Simulation summary

- cubic InZn [Fd-3m]: TM formation enthalpy 0.21 eV per atom
- rhombohedral scandium(III) selenide [R-3c]: OFR2 hole eff. mass (directional harmonic avg.) 0.323 m0
- hexagonal Pt2B [P63/mmc], (0001)-plane biaxial strain: +0.75%: HISS+SOC electronic DOS in a window of about ±0.2 eV centered on the Fermi energy 0.471 states/eV per atom, strain energy E_s 1.750 meV atom⁻¹, ⟨σ_∥⟩ (tension positive) 2.723 GPa
- V2MoAl [P42/mmc]: r2SCAN formation enthalpy -0.20 eV per atom